## MoTa2V3C3 in P3m1
r2SCAN+SOC results
atomic volume: 12 Å3/atom

## PdPt6Ti in P4/mmm, P = 15 GPa
DFT (LDA) results
DOS within ~0.2 eV of EF: 0.847 states/eV per atom

## AlPd2ScSr in I-4m2
MS1 results
E_form: -0.7 eV/atom

## ZrLiNaF6 in P312
vdW-DF3-opt2 results
atomic volume: 13 Å3/atom